{"compound": "SnPt₆La₂", "space_group": "R3̄m, No. 166", "system": "no spin", "method": "r²SCAN", "bulk modulus K [GPa]": 159}
{"compound": "bismuth antimonide", "space_group": "R3m, No. 160", "method": "r2SCAN+D4", "bulk modulus K [GPa]": 36}